DFT results

## cubic GeBr₂Cl₂ (space group F4̄3m), carriers: electrons
full matrix elements in PBEsol, on HSE06's bands results
electron mobility from full matrix elements: 73 cm²/(V s)

## rutile SnO2 (space group P42/mnm)
full matrix elements in PBEsol, on HSE06's bands results
electron mobility from full matrix elements: 390 cm²/(V s)

## hexagonal CsNdO₂ (space group P6₃/mmc), carriers: electrons
full matrix elements in PBEsol, on HSE06's bands results
electron mobility from full matrix elements: 43 cm²/(V s)

## tetragonal AlBP₂ (space group I4̄2d), carriers: electrons
full matrix elements in PBEsol, on HSE06's bands results
electron mobility from full matrix elements: 990 cm²/(V s)